r2SCAN run on hcp lithium, -3% axial strain in the [0001] direction (remark: doubtful: the k-mesh, or the interpolation on it, may be too coarse) finished: E_strained − E_unstrained = 2.050 meV atom⁻¹, uniaxial stress (tension positive) = -0.567 GPa
PBE+D3(BJ) run on GaAlO3 in No. 160, (0001) plane strained biaxially by +1%, remaining dimensions unchanged finished: E_strained − E_unstrained = 2.418 meV atom⁻¹, average in-plane stress (tensile positive) = 4.301 GPa
PET-OMat-S (machine-learned potential) run on hexagonal diamond Si in P63/mmc, +1.5% biaxial strain in the (10-10) plane finished: E_strained − E_unstrained = 5.539 meV atom⁻¹, average in-plane stress (tensile positive) = 2.825 GPa
vdW-DF-cx run on delafossite silver indium oxide in No. 166, +4.5% (0001) biaxial strain finished: E_strained − E_unstrained = 31.58 meV atom⁻¹, average in-plane stress (tensile positive) = 6.946 GPa
PBE run on GaSb (gallium antimonide), -3.6% (001) biaxial strain finished: E_strained − E_unstrained = 20.35 meV atom⁻¹, average in-plane stress (tensile positive) = -3.190 GPa
WC run on cubic strontium fluoride, +1.5% (110) biaxial strain finished: E_strained − E_unstrained = 2.653 meV atom⁻¹, average in-plane stress (tensile positive) = 1.792 GPa
SevenNet-0+D3(BJ) (machine-learned potential) run on GaAl3N4 in No. 121, (100) plane strained biaxially by -4.5%, remaining dimensions unchanged finished: E_strained − E_unstrained = 64.42 meV atom⁻¹, average in-plane stress (tensile positive) = -23.55 GPa
r2SCAN run on fluorite-type strontium chloride in No. 225, ε = -4.5% along [111], all other strain components zero finished: E_strained − E_unstrained = 11.30 meV atom⁻¹, uniaxial stress (tension positive) = -2.679 GPa
BLYP run on AlB2N2P in No. 156, -2% (0001) biaxial strain finished: E_strained − E_unstrained = 11.31 meV atom⁻¹, average in-plane stress (tensile positive) = -9.269 GPa
optB88-vdW run on cristobalite-type boron phosphate in No. 82, +3% (100) biaxial strain finished: E_strained − E_unstrained = 11.99 meV atom⁻¹, average in-plane stress (tensile positive) = 6.057 GPa
PBE+D3(BJ) run on Cd2STe in No. 115, -0.75% (001) biaxial strain finished: E_strained − E_unstrained = 0.515 meV atom⁻¹, average in-plane stress (tensile positive) = -0.302 GPa
PET-OMAD-S (machine-learned potential) run on AlN (aluminum nitride), -2.25% axial strain in the [11-20] direction finished: E_strained − E_unstrained = 5.383 meV atom⁻¹, uniaxial stress (tension positive) = -7.329 GPa
rSCAN run on SiGe in No. 164, +1.2% axial strain in the [0001] direction finished: E_strained − E_unstrained = 1.867 meV atom⁻¹, uniaxial stress (tension positive) = 2.303 GPa
LAK run on InGaP2 in No. 156, +3.6% axial strain in the [0001] direction finished: E_strained − E_unstrained = 12.25 meV atom⁻¹, uniaxial stress (tension positive) = 4.837 GPa
PET-OMat-S (machine-learned potential) run on w-BN in P63mc, -1.2% biaxial strain in the (10-10) plane finished: E_strained − E_unstrained = 5.445 meV atom⁻¹, average in-plane stress (tensile positive) = -12.56 GPa
non-SCC DFTB (tight binding) run on quartz (silica) in No. 152, +1.2% axial strain in the [0001] direction finished: E_strained − E_unstrained = 0.350 meV atom⁻¹, uniaxial stress (tension positive) = 0.788 GPa
PBEsol+D3(BJ) run on rock-salt sodium bromide, +2% (111) biaxial strain finished: E_strained − E_unstrained = 2.035 meV atom⁻¹, average in-plane stress (tensile positive) = 0.715 GPa
PBE run on tetragonal strontium carbide in No. 139, +2% axial strain in the [110] direction finished: E_strained − E_unstrained = 1.709 meV atom⁻¹, uniaxial stress (tension positive) = 1.490 GPa
GFN1-xTB (tight binding) run on AlAs (aluminum arsenide), -1% (111) biaxial strain finished: E_strained − E_unstrained = 1.863 meV atom⁻¹, average in-plane stress (tensile positive) = -1.368 GPa
PET-MAD-S 1.6 (machine-learned potential) run on CsO (cesium peroxide) in No. 71, (001) plane strained biaxially by +2.4%, remaining dimensions unchanged finished: E_strained − E_unstrained = 5.489 meV atom⁻¹, average in-plane stress (tensile positive) = 1.285 GPa
SevenNet-l3i5 (machine-learned potential) run on Cu3Au-type PtCu3, +0.75% (111) biaxial strain finished: E_strained − E_unstrained = 1.336 meV atom⁻¹, average in-plane stress (tensile positive) = 2.170 GPa
PBE+D3(BJ) run on MgCdS2 in No. 156, ε = +3% along [0001], all other strain components zero finished: E_strained − E_unstrained = 4.945 meV atom⁻¹, uniaxial stress (tension positive) = 2.687 GPa
PBEsol run on InGaN2 in P-4m2, +2% biaxial strain in the (110) plane, other dimensions held finished: E_strained − E_unstrained = 10.80 meV atom⁻¹, average in-plane stress (tensile positive) = 6.331 GPa
PET-MAD-S 1.6 (machine-learned potential) run on rock-salt PbSe in Fm-3m, -1.6% biaxial strain in the (001) plane finished: E_strained − E_unstrained = 6.056 meV atom⁻¹, average in-plane stress (tensile positive) = -2.167 GPa
GFN1-xTB (tight binding) run on GaP (gallium phosphide), +0.5% (001) biaxial strain finished: E_strained − E_unstrained = 0.369 meV atom⁻¹, average in-plane stress (tensile positive) = 0.526 GPa
PBEsol run on magnesium aluminate spinel, -1% axial strain in the [001] direction finished: E_strained − E_unstrained = 0.495 meV atom⁻¹, uniaxial stress (tension positive) = -1.515 GPa
EAM (force field) run on hcp Re in P63/mmc, +3% biaxial strain in the (10-10) plane, other dimensions held finished: E_strained − E_unstrained = 68.83 meV atom⁻¹, average in-plane stress (tensile positive) = 23.58 GPa
revPBE+D3(BJ) run on 3C-SiC in F-43m, -2% uniaxial strain along [110] finished: E_strained − E_unstrained = 6.259 meV atom⁻¹, uniaxial stress (tension positive) = -9.930 GPa
PBEsol run on φ-AgIn2 in I4/mcm, +1% biaxial strain in the (001) plane, other dimensions held (remark: doubtful) finished: E_strained − E_unstrained = 2.187 meV atom⁻¹
r2SCAN run on HfSiC2 in R3m, -2% uniaxial strain along [0001] finished: E_strained − E_unstrained = 5.632 meV atom⁻¹, uniaxial stress (tension positive) = -6.797 GPa
PBEsol run on fluorite-type platinum dialuminide, +1.5% (110) biaxial strain (remark: doubtful) finished: E_strained − E_unstrained = 4.223 meV atom⁻¹
PET-MAD-S 1.6 (machine-learned potential) run on half-Heusler lithium zinc phosphide, -1.5% axial strain in the [001] direction finished: E_strained − E_unstrained = 1.311 meV atom⁻¹, uniaxial stress (tension positive) = -1.789 GPa